First-principles data

Calculations on zinc tin indium oxide glass (Zn0.43Sn0.37In0.2O1.47) with DFT-r2SCAN (remark: a learned potential made the glass) yield a dielectric constant κ (static) of 16.4.
With DFT-r2SCAN, we obtain for Si-Al-Y-O-N glass (cation ratio Si:Al:Y = 67:24:9, N/(N+O) = 0.22) (remark: a learned potential made the glass) a dielectric constant κ (static) of 7.00.
Calculations on ZrWOx glass (Zr:W = 75:25) with DFT-r2SCAN (remark: a learned potential made the glass) yield a dielectric constant κ (static) of 19.6.
Calculations on TiTaOx glass (Ti:Ta = 58:42) with DFT-r2SCAN (remark: a learned potential made the glass) yield a dielectric constant κ (static) of 24.2.
Calculations on amorphous B53Zn29Mg18 oxide with DFT-r2SCAN (remark: a learned potential made the glass) yield a dielectric constant κ (static) of 7.53.
Calculations on SiTiNbOx glass (Si:Ti:Nb = 39:31:30) with DFT-r2SCAN (remark: a learned potential made the glass) yield a dielectric constant κ (static) of 11.1.
With DFT-r2SCAN, we obtain for Ge–As–S glass (24 at.% Ge, 46 at.% As and 30 at.% S) (remark: a learned potential made the glass) a dielectric constant κ (static) of 12.7.
Calculations on AlYTaOx glass (Al:Y:Ta = 57:33:10) with DFT-r2SCAN (remark: a learned potential made the glass) yield a dielectric constant κ (static) of 12.8.